zinc-blende ZnSe in F-43m, Al on Zn's site next to Li on Zn's site, charge 0, Cs symmetry, local vibrational mode: the 3rd highest of 6, shared by the defect's Al and Li by PBEsol at r2SCAN's lattice -> harmonic vibrational frequency (64-site supercell, single k-point) 361 cm^-1
pristine Mo(110), C atom (bonded to O and 2 C, and to Mo of the surface; one of 2 alike) of intact adsorbed 2,2,6,6-tetramethyl-3,5-heptanedione (enol), coverage 0.65 × 10¹⁴ cm⁻² by r2SCAN ΔSCF on r2SCAN+rVV10 geometries (remark: its lab check passed, but had no case like this) -> C 1s binding energy (referenced to the Fermi level, calibrated to one measured line) 285.15 eV
NiSi2 in Fm-3m, fluorine atoms randomly occupying silicon lattice sites, 9% of Si sites, equivalent to 5.8 per 100 total lattice sites, no thermal vibrations, isotropic average by r2SCAN + Kubo-Greenwood on PBEsol geometries (remark: many defects may have changed form on relaxing; not fully relaxed) -> residual (zero-temperature) resistivity 150 μΩ-cm, residual electrical resistivity normalized by defect concentration 26 μΩ cm per % of sites
initially bare 4H-SiC(11-20) after adsorption of 14.9 O per nm², removal of one surface atom as SiO(g), lateral cell area of 1.07 nm² by HSE06//r2SCAN+rVV10 (remark: not checked against measurements; a lower structure may exist; a rebuilt layer, which a real surface needn't reach; an upper bound) -> lowest removal energy found among the sites, with any ligands supplied by the surface 6.71 eV